DFT results

compound  space group  functional  ΔEf [eV/atom]
Ba2NiF6  P-3m1, No. 164  r2SCAN  -3.56